Calculated properties

Crystal  Symmetry  Case  Theory  Result
Sc2FeAl4Sn2  I4/mmm  -  PBEsol+DMFT  long-time d-shell moment in the paramagnet (maximum over sites) 0.144 Bohr magnetons; largest equal-time local magnetic moment of any d shell 1.639 Bohr magnetons; mass enhancement factor 1.117
AgCrTeF2  P4/mmm  uud spin arrangement  PBEsol  mean nearest-neighbor separation 2.278 angstrom
Sr2CdH6  P-3m1  -  PBEsol  atomic volume 12.1 Å^3/atom
Mn8Ge  I4/mmm  +1.6% biaxial strain in the (001) plane  r2SCAN  strain along the (001) plane normal -2.227 %
Ba4SnGe3O12  P1  -2% (001) biaxial strain  PET-OMAD-S (machine-learned potential)  strain energy 4.652 meV per atom; average in-plane stress (tensile positive) -2.182 GPa
C4H12I2CuN20  P4nc  -  r2SCAN+D3(BJ)-ATM  atomic volume 12.3 Å^3/atom
Ba2NiP2  I4/mmm  -  mTASK  magnetic moment per atom 0.40 μ_B/atom
Ba2CdH6  I4/mmm  -  MS2  computed lowest direct bandgap 2.940 eV